NaNbTe2 (P6_3/mmc) | HSE06 | calculated min. direct gap: 1.14 eV
CsCdAs (P6_3/mmc) | r²SCAN+rVV10 with independent particles and HSE06's gap, where absorption reaches 1 per μm | absorption onset (α = 1 μm⁻¹): 0.56 eV
Ti5Al8B26 (P6/mmm) | r²SCAN | mass per unit volume: 3.70 g cm⁻³ | signed distance to the hull of all other phases (positive above): 20 meV per atom | cohesive energy Ec: 5.91 eV per atom | N(EF): 0.14 per eV per atom
K2Ge2Se3 (C2/m) | HSE06 | calculated Eg: 0.86 eV